Computed values

At the revPBE level, YGaAl4N6 (Cm) (cell parameters taken from ScGaAl4N6) shows a calculated band gap of 3.05 eV.
At the HSE06@PBE level, defect chalcopyrite zinc gallium selenide (under biaxial strain of +3% in the (001) plane) shows a calculated band gap of 2.04 eV. In experiments on unstrained ZnGa2Se4 (defect chalcopyrite, I-4), the band gap is 2.2 eV (298 K, approximate).